1. Sc2MnAuC (space group P4/mmm): PBEsol (remark: not the ground state; doubtful: the cells may be in different spin or electronic states, so their differences needn't come from the stated change) net spin moment 0.3 μ_B/atom
2. LuNbO4 (lutetium niobate) (space group Cmc21, no. 36): r²SCAN+rVV10 harmonic mean of the directional hole effective masses 1.845 m0
3. CaLa2Li3 intermetallic (space group P4/mmm, no. 123): HISS electronic DOS in a window of about ±0.2 eV centered on the Fermi energy 0.941 states/eV per atom
4. titanium zinc silicide (TiZn2Si) (space group P4/mmm, no. 123), (001) biaxial strain, ε = +1%: HSEsol softest optical mode frequency at q = 0 (negative if unstable) 159.6 cm-1